First-principles data

| Formula | Space group | Functional | Result |
|---|---|---|---|
| C20H20Br2CuN4O4 | P-1 | hybrid DFT (HSE06) | maximum absolute local magnetic moment on Cu (atomic-sphere integration) 0.66 Bohr magnetons |
| Fe4Ag3CaO12 | Im-3 | hybrid DFT (HSE06) | maximum absolute local magnetic moment on Fe (atomic-sphere integration) 3.90 Bohr magnetons |
| KFe2PdBr8 | Cm | hybrid DFT (HSE06) | maximum absolute local magnetic moment on Fe (atomic-sphere integration) 3.88 Bohr magnetons; maximum absolute local magnetic moment on Pd (atomic-sphere integration) 1.08 Bohr magnetons; maximum absolute local magnetic moment on Br (atomic-sphere integration) 0.14 Bohr magnetons |
| InSr2N2 | Cmce | hybrid DFT (HSE06) | maximum absolute local magnetic moment on N (atomic-sphere integration) 0.15 Bohr magnetons |